At the PBEsol level, SiSn (Pm-3m) shows a density of states N(E) averaged over approximately EF ± 0.2 eV of 0.517 states/eV per atom, an average Fermi velocity of 14.73 10⁵ m/s and an energy per atom referenced to the I-4m2 structure of 97.10 meV atom⁻¹.

At the PBEsol level, SrVSn2Si2 (Amm2) (on the lattice of SrTiSn2Si2) shows a density of states N(E) averaged over approximately EF ± 0.2 eV of 0.589 states/eV per atom, a spin polarization near the Fermi level of 37.53 % and a max. atomic spin moment ms of 2.163 Bohr magnetons.

At the PBEsol level, NiSi (Pmmn) (at 8 GPa) shows a density of states N(E) averaged over approximately EF ± 0.2 eV of 0.262 states/eV per atom and an average Fermi velocity of 5.974 10⁵ m/s.

According to PBE, HfTiGe2 (Amm2) (+4.5% shear strain between [001] and [100]) has a density of states N(E) averaged over approximately EF ± 0.2 eV of 0.503 states/eV per atom and an average Fermi velocity of 3.743 10⁵ m/s.

According to vdW-DF-C09, BiP3Se2Te4 (Imm2) (at 4 GPa) has a density of states N(E) averaged over approximately EF ± 0.2 eV of 0.521 states/eV per atom.

At the optB88-vdW level, rock-salt silver(I) fluoride (Fm-3m) (+2.4% uniaxial strain along [001]) (remark: doubtful) shows a density of states N(E) averaged over approximately EF ± 0.2 eV of 0.133 states/eV per atom.

According to PBEsol, In₃NPAs (P3m1) (+0.75% uniaxial strain along [0001]) has a density of states N(E) averaged over approximately EF ± 0.2 eV of 0.131 states/eV per atom.

At the PBE level, ScPb₂PTe₆ (Fm-3m) shows a density of states N(E) averaged over approximately EF ± 0.2 eV of 0.430 states/eV per atom.

At the revTPSS level, Ti₃Mn₃Sn₂ (P-6m2) (remark: doubtful) shows a density of states N(E) averaged over approximately EF ± 0.2 eV of 1.115 states/eV per atom, a spin polarization near the Fermi level of -17.34 % and a max. atomic spin moment ms of 2.106 Bohr magnetons.

According to PBEsol, Fe4Co5Pt (Cmmm) (+1% uniaxial strain along [001], other dimensions held) has a density of states N(E) averaged over approximately EF ± 0.2 eV of 0.965 states/eV per atom, a spin polarization near the Fermi level of -64.64 %, a max. atomic spin moment ms of 2.589 Bohr magnetons, a strain energy per atom of 1.274 meV atom⁻¹ and a σ_uniaxial (tensile > 0) of 3.736 GPa.

According to PBEsol, K₂FeCoSe₄ (C2) (+2.4% biaxial strain in the (001) plane, other dimensions held) has a density of states N(E) averaged over approximately EF ± 0.2 eV of 0.488 states/eV per atom, a spin polarization near the Fermi level of 89.26 % and a max. atomic spin moment ms of 2.760 Bohr magnetons.

At the PBEsol level, rock-salt hafnium nitride (Fm-3m) shows a density of states N(E) averaged over approximately EF ± 0.2 eV of 0.300 states/eV per atom, an average Fermi velocity of 11.00 10⁵ m/s and an energy per atom referenced to the P63/mmc structure of -28.46 meV atom⁻¹.

At the r2SCAN level, an isolated sheet of Ta₂NiTe₅ (remark: doubtful) shows a density of states N(E) averaged over approximately EF ± 0.2 eV of 0.208 states/eV per atom.

At the LDA level, HfZrC2 (P4/mmm) shows a density of states N(E) averaged over approximately EF ± 0.2 eV of 0.142 states/eV per atom.

According to PBE+D3, tricopper arsenide (Pm-3m) has a density of states N(E) averaged over approximately EF ± 0.2 eV of 0.286 states/eV per atom.

At the LDA level, ZrHf₃N₄ (C2/m) (on the lattice of ZrTi3N4) shows a density of states N(E) averaged over approximately EF ± 0.2 eV of 0.266 states/eV per atom.

At the revPBE+U level, cerium hexaboride (Pm-3m) (remark: doubtful) shows a density of states N(E) averaged over approximately EF ± 0.2 eV of 0.779 states/eV per atom and a spin polarization near the Fermi level of 70.05 %.

According to r²SCAN+SOC, In2GeS (R3m) has a density of states N(E) averaged over approximately EF ± 0.2 eV of 0.158 states/eV per atom and an average Fermi velocity of 3.762 10⁵ m/s.

According to SCAN, lithium cuprate (C2/c) (-1% uniaxial strain along [100]) has a density of states N(E) averaged over approximately EF ± 0.2 eV of 0.440 states/eV per atom.

At the PBE+D3(BJ) level, selenium (Pm-3m) shows a density of states N(E) averaged over approximately EF ± 0.2 eV of 0.479 states/eV per atom and an average Fermi velocity of 16.35 10⁵ m/s.

At the PBEsol level, Li₆CuZn (P-6m2) shows a density of states N(E) averaged over approximately EF ± 0.2 eV of 0.398 states/eV per atom.

According to PBE, dizirconium silicide (R-3m) has a density of states N(E) averaged over approximately EF ± 0.2 eV of 0.428 states/eV per atom, an average Fermi velocity of 2.802 10⁵ m/s, a Hill shear modulus of 33.20 GPa, a Hill-averaged Young's modulus of 89.26 GPa, an elastic modulus C11 of 117.5 GPa and an elastic modulus C12 of 85.97 GPa.

According to MS2, Zr₃Cu (Pm-3m) has a density of states N(E) averaged over approximately EF ± 0.2 eV of 1.239 states/eV per atom and an average Fermi velocity of 2.824 10⁵ m/s.

At the GFN1-xTB (tight binding) level, WPtS₄ (P-6m2) (+2% biaxial strain in the (0001) plane, other dimensions held) shows a density of states N(E) averaged over approximately EF ± 0.2 eV of 0.601 states/eV per atom, a strain energy per atom of 4.029 meV atom⁻¹ and an average of the two in-plane principal stresses (tension taken as positive) of 2.183 GPa.